Calculated properties

## gas-phase reaction InMe3(SMe2) → InMe3 + Me2S
a collision-limit estimate on ωB97M-V//PBE0-D3(BJ) results
remark: not checked against measurements
common logarithm of an upper bound on the high-pressure-limit rate constant in s⁻¹ at 200 °C: 11.7
common logarithm of an upper bound on the high-pressure-limit rate constant in s⁻¹ at 300 °C: 12.7